Calculated properties

Q: What does r²SCAN give for substitutional Bi on the Zr site in amorphous Zr₄₁Si₁₁N₄₈ (mean value over the sites sampled) (remark: not checked against measurements; a learned potential made the glass; some hops end in hardly any well; some hops differ from the host atom's; sites were chosen for an easy hop of the host's atom)?
A: The relative activation energy for vacancy hopping vs Zr (barrier difference less binding) is -0.72 eV.